{"compound": "tetragonal LaIr2GeSi", "space_group": "I4mm", "method": "LAK", "DOS within ~0.2 eV of EF [states/eV per atom]": 0.304}
{"compound": "tetragonal Ag5GaAs", "space_group": "P4/mmm", "method": "AM05+SOC", "DOS within ~0.2 eV of EF [states/eV per atom]": 0.321}
{"compound": "tetragonal Ta4VWMn2", "space_group": "P4/mmm", "system": "+1% biaxial strain parallel to (001)", "method": "r2SCAN", "DOS within ~0.2 eV of EF [states/eV per atom]": 0.667, "E(ε) − E(0) [meV/atom]": 4.548, "average of the two in-plane principal stresses (tension taken as positive) [GPa]": 4.228}
{"compound": "cubic GdVO3", "space_group": "Pm-3m", "system": "in the unit cell of PrVO3", "method": "PBEsol", "DOS within ~0.2 eV of EF [states/eV per atom]": 1.331, "spin polarization P close to the Fermi level [%]": -70.65}
{"compound": "tetragonal FePd6Mn", "space_group": "P4/mmm", "method": "OFR2", "DOS within ~0.2 eV of EF [states/eV per atom]": 0.724, "spin polarization P close to the Fermi level [%]": -15.30, "maximum local spin moment [μ_B]": 3.936}
{"compound": "orthorhombic Cd2LaRh", "space_group": "Cmcm", "method": "optB86b-vdW", "DOS within ~0.2 eV of EF [states/eV per atom]": 0.569}
{"compound": "α-UB2C", "method": "PBEsol", "DOS within ~0.2 eV of EF [states/eV per atom]": 1.059}
{"compound": "hexagonal TaRh3", "space_group": "P6_3/mmc", "system": "in the unit cell of TaCo3", "method": "PBEsol", "DOS within ~0.2 eV of EF [states/eV per atom]": 0.452, "polycrystalline shear modulus in the Voigt-Reuss-Hill approximation [GPa]": 299.0, "VRH Young's modulus [GPa]": 786.0, "stiffness matrix element C11 [GPa]": 1120, "stiffness matrix element C12 [GPa]": 519.2, "stiffness matrix element C13 [GPa]": 455.4}
{"compound": "Re2SSeTe2", "space_group": "P3m1", "system": "on the lattice of W2SSeTe2", "method": "r²SCAN+rVV10", "DOS within ~0.2 eV of EF [states/eV per atom]": 0.827}
{"compound": "tetragonal Ca2MgAuN", "space_group": "P4/mmm", "method": "SOGGA", "DOS within ~0.2 eV of EF [states/eV per atom]": 0.527, "polycrystalline shear modulus in the Voigt-Reuss-Hill approximation [GPa]": 37.32, "VRH Young's modulus [GPa]": 94.51, "stiffness matrix element C11 [GPa]": 128.9, "stiffness matrix element C12 [GPa]": 25.68, "stiffness matrix element C13 [GPa]": 41.36}
{"compound": "tetragonal YZr2N3", "space_group": "I4/mmm", "method": "LDA", "DOS within ~0.2 eV of EF [states/eV per atom]": 0.274}
{"compound": "tetragonal Zr6RuRh", "space_group": "I4/mmm", "system": "-3.6% biaxial strain parallel to (001)", "method": "LDA", "DOS within ~0.2 eV of EF [states/eV per atom]": 1.050}